crystal & symmetry & case & theory & remark & result \\
\hline
the gas-phase reaction InMe2(acac) → InMe2 + acac & - & acac: acetylacetonato & a collision-limit estimate on PBE0-D3(BJ) & not checked against measurements & log10(k∞,max/s⁻¹) at 200 °C -22.2; log10(k∞,max/s⁻¹) at 300 °C -14.7; log10(k∞,max/s⁻¹) at 400 °C -9.5 \\
wurtzite-structure GaN with 16.7% of its cation sites occupied by La & - & (0001) film at -2% biaxial strain, one quasi-random Ga40La8N48 cell, uniform polarization reversal through the layered hexagonal structure & HSE06 on r²SCAN+rVV10 geometries & not checked against measurements & polarisation switching barrier 457.2 meV per formula unit \\
gaseous LiBr & - & - & PBE0-D3(BJ) & - & electric dipole moment 7.12 D; HOMO level -6.77 eV; calculated frontier orbital energy gap 5.36 eV; zero-point vibrational energy 3.4 kJ/mol; standard molar entropy at 298 K 224 J/(mol K); harmonic wavenumber of the strongest infrared band 566 cm⁻¹ \\
silicon & - & substitutional F, neutral, 1 unpaired electron, F relaxed off the site, like an interstitial beside a vacancy & DFT-PBEsol & rough, as its spin state depends on the k-points; rough, as an atom is too loosely held to be harmonic & k$_{stretch}$(F–Si) for the Si closest to F among those adjacent to it or to its initial site 18.4 eV/Å²; longitudinal force constant between F and each of the 2nd to 3rd nearest Si atoms neighboring it or its starting site 0.1 eV/Å²; F–Si stretching force constant for the 4th nearest Si among the neighbors of F and of its initial site 0.6 eV/Å² \\
amorphous InGaZnO_x (In/Ga/Zn molar ratio 5/1/3) & - & Zn atom (bonded to 4 O; 3.82 Å from the defect) at interstitial H (charge -1; as H on metal; nearest metals In at 1.8 Å, In at 2.3 Å, In at 2.4 Å, Zn at 2.7 Å and In at 3.4 Å) & LAK on r²SCAN geometries & such values missed their lab check; a learned potential made the glass; usually not the lowest form at this charge; includes a lasting rearrangement of the glass & nuclear quadrupole coupling constant C_Q of ⁶⁷Zn 18.2 MHz \\
Ag substituting for Co at the Σ11 (113)[1-10] symmetric tilt grain boundary in fluorite CoSi2 & - & one solute atom per 0.94 nm² & DFT-r2SCAN & not checked against measurements & ΔE$_{seg}$ for the lowest-energy segregation site, bulk CoSi$_{2}$ substitutional reference (negative = attractive) -0.80 eV \\
pseudomorphic copper monolayer on iridium (111) & - & - & DFT-PBEsol & the added element's arrangement is assumed & work function φ 4.92 eV \\
4H-SiC & P63mc & interstitial C next to interstitial O, 4H polytype, charge 0, on the C site with 4 Si at 1.88 to 1.90 Å, atom: Si with 1 O at 1.66 Å and 3 C at 1.84 to 1.86 Å, 1.7 Å from the defect & HSE06 ΔSCF on r²SCAN geometries & such values missed their lab check; the frozen core may make Si's shifts 10 to 20% too large & Si 2p binding energy shift with respect to the corresponding site in the pristine bulk 0.74 eV; Si 2p core-level binding energy shift relative to the average over Si sites in the perfect crystal 0.76 eV \\
bare W(110) & - & tetrakis(dimethylamido)hafnium adsorbed on a full inhibitor layer of methanesulfonic acid (bound by MeSO3H → CH3SO3* + ½ H2; 6.1 per nm²), less one molecule per cell,, 1.48 nm² cell, gas at 10 Pa & transition-state theory on rev-vdW-DF2//r²SCAN+rVV10 & not checked against measurements; its electronic state is in doubt; with estimated vibrations & log10 θ$_{eq}$ of the intact molecule at 250 °C, neglecting reactions -9.8 \\
the gas-phase reaction CoCp(CO)(N2) → CoCp(CO) + N2 & - & - & a collision-limit estimate on ωB97M(2)//PBE0-D3(BJ) & not checked against measurements; far from the other functionals; a ground state's spin is unsure & log10(k∞,max/s⁻¹) at 200 °C -0.5; log10(k∞,max/s⁻¹) at 300 °C 2.8; log10(k∞,max/s⁻¹) at 400 °C 5.0 \\
fluorinated wurtzite ZnO(10-10) with 11.9 F/nm² & - & reaction ZnI* + F* + SiI4(g) → ZnI2* + SiFI3(g) at a top Zn atom (originally bonded to 4 F and 1 O), 1.34 nm² cell & rev-vdW-DF2//r²SCAN+rVV10 & not checked against measurements; a state may be metastable; the surface is metastable, as it has a lower form & reaction energy of the ligand uptake step -1.06 eV \\
two-atom system of uncharged Na and Sr in free space & - & lowest electronic state found, positive if the Sr end is positive & scalar-relativistic r²SCAN & - & dipole moment with the atoms 1.8 Å apart 1.70 D; dipole moment with the atoms 2 Å apart 1.17 D; dipole moment with the atoms 2.2 Å apart 0.80 D; dipole moment with the atoms 2.4 Å apart 0.56 D; dipole moment with the atoms 2.6 Å apart 0.13 D; dipole moment with the atoms 2.8 Å apart -0.10 D \\
(211) surface of antipolar orthorhombic (Pbca) ZrO2 & - & long axis a, with water at a chemical potential of -1.5 eV from a free molecule's energy at 0 K, lowest termination found & r²SCAN+rVV10 & this method missed its lab check & surface energy 1.48 J/m² \\
amorphous SiO2 with 4.1 OH per nm² & - & reaction O-[C4H12NSi]* + Hf(OtBu)4 → O-Hf(OtBu)3* + [C4H12NSi]OtBu (Hf(OtBu)4 = tetrakis(tert-butoxo)hafnium) at a full inhibitor layer of bis(dimethylamino)dimethylsilane (bound by SiMe2(NMe2)2 + H* → SiC4H12N* + C2H7N; 2.1 per nm²), less one molecule per cell,, 1.45 nm² cell, gas at 10 Pa & transition-state theory on optB88-vdW//r²SCAN+rVV10 & not checked against measurements; crowded by its periodic images; from a constrained structure, not a true saddle; one patch of a glass that a learned potential made; the reference layer relaxed to a lower form; the slab has a lower form; with estimated vibrations & base-10 logarithm of the per-site net rate in s⁻¹ at 150 °C, assuming no competing reactions -11.9; base-10 logarithm of the per-site net rate in s⁻¹ at 250 °C, assuming no competing reactions -10.3; base-10 logarithm of the per-site net rate in s⁻¹ at 350 °C, assuming no competing reactions -9.5 \\
interfacial nitrogen interstitial in coincidence-matched Al$_{3}$Sc(111)/Ti(0001) & - & one solute atom per 0.87 nm², matched at 1:4 surface cells, rotated by 0°, Ti strained by -1.6% and -1.6% & DFT-r2SCAN & not checked against measurements; an idealized interface, with no sites tried inside the Ti; a lower, rearranged form isn't counted; the conductor would break within itself first & surface segregation energy of an interstitial solute from bulk Al$_{3}$Sc onto the Al$_{3}$Sc fracture surface (< 0 when bound) -0.69 eV \\
diamond-cubic Ge & Fd-3m & F on Ge's site & DFT-HSE06 & an unsure finite-size correction; not converged with the cell's size; spin-orbit coupling matters here, and is left out; a charge may not be stable; this method missed its lab check & (0/−) defect level above the top of the valence band 0.39 eV; (0/−) defect level below the bottom of the conduction band 0.37 eV; (−/2−) defect level above the top of the valence band 0.51 eV; (−/2−) defect level below the bottom of the conduction band 0.25 eV; (2−/3−) defect level above the top of the valence band 0.65 eV; (2−/3−) defect level below the bottom of the conduction band 0.11 eV \\
amorphous In-Ga oxide (In:Ga = 1:1) & - & O atom (bonded to 2 In and 1 Ga at 1.91 to 2.12 Å), defect-free, quenched sample 2 & r²SCAN with semicore states & such values missed their lab check; a learned potential made the glass & C_Q (e²qQ/h) of ¹⁷O 5.91 MHz \\
clean Mo(110) & - & O atom (bonded to S, and to Mo of the surface; one of 2 alike) of intact adsorbed MeSO3H, coverage 0.89 per nm² & PBEsol ΔSCF on r²SCAN+rVV10 geometries & not checked against measurements; at best metastable, as a reacted form is lower & core-level O 1s binding-energy shift (relative to O bonded to S in gaseous MeSO3H, after adding the adsorbate-free surface's work function) -0.63 eV \\
gas-phase reaction [ZnH(OiPr)]2 → 2 ZnH(OiPr) & - & - & PBE0-D3(BJ) & not checked against measurements & heat of dissociation at 298 K 160.9 kJ/mol; ΔS of reaction at T = 298 K and p = 1 bar 173 J/(mol K) \\
TaN(100) (cubic, clean, distorted) & - & intact adsorbed PH3, coverage 0.65 per nm² & r²SCAN on r²SCAN+rVV10 geometries & the thin slab distorts; the surface is metastable, as it has a lower form & work function Φ of the adsorbate/substrate system 2.92 eV \\
amorphous In-Ga-Zn oxide (In:Ga:Zn = 5:1:6) & - & O atom (neighbours Zn at 1.95 Å (which has 4 O), Zn at 1.96 Å (4 O), Zn at 1.98 Å (4 O), In at 2.30 Å (5 O)), defect-free, quenched sample 4, 1 eV broadening, energy scale calibrated to ZnO's measured peak & LAK with a full core hole on r²SCAN geometries & such values missed their lab check; a learned potential made the glass & photon energy at which the O K-edge absorption cross section first reaches 0.25 Mb 532.01 eV; normalized first moment of the O K-edge XAS spectrum over 528–548 eV 538.27 eV; location of the 1st of 2 maxima in the O K-edge absorption cross-section 535.2 eV; photon energy of O K-edge absorption peak 2 of 2 545.1 eV \\
reaction 2 NiCp2(g) + 3 SiH2Cl2(g) → Ni2Si(s) + 4 CpH(g) + 2 SiCl2(g) + 2 HCl(g) & - & - & optB88-vdW//rev-vdW-DF2 & this method missed its lab check, putting depositions too far uphill & reaction energy from total electronic energies 1.00 eV; free energy change of the reaction at 200 °C, 1 bar of each gas -1.04 eV; free energy change of the reaction at 300 °C, 1 bar of each gas -1.48 eV; free energy change of the reaction at 400 °C, 1 bar of each gas -1.91 eV \\
Ge DB backed by three Ge atoms near the Ge(001)/Al$_{2}$O$_{3}$ interface & - & 0.7 Å into the Ge from interface 1, the upper (001) face of Ge against Al2O3, total charge 0, reaction: among the atoms of Ge• + HF, a step that breaks Ge-Ge and O-H and forms Ge-H and Ge-O & HISS & one path at one site in one model; not checked against measurements & reaction energy ΔE$_{r}$ (E$_{FS}$ − E$_{IS}$) 1.83 eV \\
4-formula-unit SrTiO$_{3}$ perovskite supercell with 1 Zr substituted for Ti & - & (111) film at 0% biaxial strain, space group P1 & r²SCAN+rVV10 & not checked against measurements; for one orientation of the dopants & Zr effective coordination number 6; maximum displacement d$_{max}$ of Zr from its ideal site 0.03 angstrom; ⟨Ti–X⟩ bond length 1.949 angstrom; shortest Ti–ligand distance 1.855 angstrom; Ti effective coordination number 5.7; maximum displacement d$_{max}$ of Ti from its ideal site 0.13 angstrom \\